DFT results

YNiZnSi$_{2}$ [I$\bar{4}$m2, tetragonal] by GGA-PBEsol (remark: without LO-TO splitting) → highest zone-center phonon frequency 456 cm-1